Formula & Symmetry & Case & Theory & Result \\
\hline
rhombohedral Sb2Se2Te & R-3m & -1% (0001) biaxial strain & r2SCAN+rVV10 & elastic strain energy 1.655 meV atom⁻¹; mean in-plane stress σ_∥ (positive = tensile) -0.909 GPa \\
tetragonal IS4Ti2Y & P4/mmm & - & SevenNet-l3i5 (machine-learned potential) & volume 27 Å³/atom \\